When monoclinic Bi4ScLa2Ca [P2/m, No. 10] is calculated with r2SCAN+rVV10, the formation energy is -1.03 eV per atom.
We ran r2SCAN meta-GGA on monoclinic In2AgCa8 [C2/m, No. 12] and found that its absorption of a small sphere in water (400 to 700 nm) is 36 μm²/μm³ and its absorption of a small sphere in water (700 to 1350 nm) is 6.3 μm²/μm³.